Simulation summary

harmonic transition-state theory on RPBE//rev-vdW-DF2 predicts that CH$_{3}$N(CH)CH(a) → CH$_{3}$NCH(a) + CH(a) on the nickel (111) surface has a log₁₀ of the forward rate constant k$_{f}$ (s⁻¹) at 200 °C of 5.7, a log₁₀ of the forward rate constant k$_{f}$ (s⁻¹) at 300 °C of 6.9, a log₁₀ of the forward rate constant k$_{f}$ (s⁻¹) at 400 °C of 7.8 and a lg(k$_{rev}$/s⁻¹) at 300 °C, site-normalised, unit coverages of 2.6.
harmonic transition-state theory on RPBE//rev-vdW-DF2 gives the reaction Co(CO)3(NO)* → Co(CO)3* + NO* on Co/Si-terminated CoSi(100) precovered with 6.8 Cl per nm² (1.17 nm² cell) (remark: the surface itself rearranges; a bond is so stretched that an adsorbate may be little more than its pieces; the layer rearranges into a higher form than its reference, and a lower one may exist; may be too fast, as any rise to the separated fragments isn't counted; the reactant is unbound in this method, so this means little) a log₁₀ of the forward rate constant k$_{f}$ (s⁻¹) at 200 °C of 0.8, a log₁₀ of the forward rate constant k$_{f}$ (s⁻¹) at 300 °C of 2.9 and a log₁₀ of the forward rate constant k$_{f}$ (s⁻¹) at 400 °C of 4.4.
harmonic transition-state theory on RPBE//rev-vdW-DF2 predicts that Ti(CH$_{3}$)Cl$_{3}$* dissociation into Ti(CH$_{3}$)Cl$_{2}$* and Cl* on the Si-terminated C49-TiSi$_{2}$(021) surface (a < c < b) (remark: DFT didn't follow the whole path; the reactant is unbound in this method, so this means little) has a log₁₀ of the forward rate constant k$_{f}$ (s⁻¹) at 200 °C of 8.4, a log₁₀ of the forward rate constant k$_{f}$ (s⁻¹) at 300 °C of 9.1 and a log₁₀ of the forward rate constant k$_{f}$ (s⁻¹) at 400 °C of 9.5.
harmonic transition-state theory on RPBE//rev-vdW-DF2 gives the reaction SiBr3CH3* → SiBr2CH3* + Br* on Si-terminated TaSi2(10-12) (remark: the reactant is unbound in this method, so this means little) a log₁₀ of the forward rate constant k$_{f}$ (s⁻¹) at 200 °C of 5.6, a log₁₀ of the forward rate constant k$_{f}$ (s⁻¹) at 300 °C of 6.8 and a log₁₀ of the forward rate constant k$_{f}$ (s⁻¹) at 400 °C of 7.6.
harmonic transition-state theory on optB88-vdW//rev-vdW-DF2 gives the reaction NHNH* → NHN* + H* on W(110) (remark: the same calculation in rev-vdW-DF2 missed its lab check on barriers) a log₁₀ of the forward rate constant k$_{f}$ (s⁻¹) at 200 °C of 1.9, a log₁₀ of the forward rate constant k$_{f}$ (s⁻¹) at 300 °C of 3.9, a log₁₀ of the forward rate constant k$_{f}$ (s⁻¹) at 400 °C of 5.4, a lg(k$_{rev}$/s⁻¹) at 300 °C, site-normalised, unit coverages of -1.2 and a reactive sticking coefficient at 300 °C (log10) of 0.0.
harmonic transition-state theory on r2SCAN+rVV10//rev-vdW-DF2 gives the reaction MoH2(Cp)* → MoH2* + (Cp)* on Si-terminated tetragonal MoSi2(112) (remark: the same calculation in rev-vdW-DF2 missed its lab check on barriers; a much lower path may exist; the saddle is mainly another motion than the bond's breaking) a log₁₀ of the forward rate constant k$_{f}$ (s⁻¹) at 200 °C of -4.1, a log₁₀ of the forward rate constant k$_{f}$ (s⁻¹) at 300 °C of -0.9 and a log₁₀ of the forward rate constant k$_{f}$ (s⁻¹) at 400 °C of 1.3.
harmonic transition-state theory on RPBE//rev-vdW-DF2 predicts that the reaction MoOCl4* → MoCl4* + O* on Mo(110) precovered with 3.6 C2H5 per nm² (1.12 nm² cell) (remark: the layer rearranges into a higher form than its reference, and a lower one may exist; an adsorbed state may be short-lived; it may split as it lands; the barrier may be too high, as the path starts above the reactants' lowest state; may be too fast, as any rise to the separated fragments isn't counted) has a log₁₀ of the forward rate constant k$_{f}$ (s⁻¹) at 200 °C of 7.3, a log₁₀ of the forward rate constant k$_{f}$ (s⁻¹) at 300 °C of 8.2 and a log₁₀ of the forward rate constant k$_{f}$ (s⁻¹) at 400 °C of 8.9.
harmonic transition-state theory on RPBE//rev-vdW-DF2 gives the surface dissociation step CH$_{3}$C(CH$_{2}$)NCCHN* + * → CH$_{3}$C(CH)NCCHN* + H* on Al/Co-terminated CoAl(110) a log₁₀ of the forward rate constant k$_{f}$ (s⁻¹) at 200 °C of 11.3, a log₁₀ of the forward rate constant k$_{f}$ (s⁻¹) at 300 °C of 11.7, a log₁₀ of the forward rate constant k$_{f}$ (s⁻¹) at 400 °C of 12.0 and a lg(k$_{rev}$/s⁻¹) at 300 °C, site-normalised, unit coverages of 6.6.